{"formula": "B3 AlP", "xc": "GW (G0W0@PBE)", "calculated energy band gap [eV]": 2.28, "measured": "band gap 2.45 eV (300 K)"}
{"formula": "(11-20)-oriented Cd2HgS2Se surface", "sg": "P3m1", "case": "thickness t = 6.4 Å", "xc": "GGA-PBE", "calculated energy band gap [eV]": 1.32}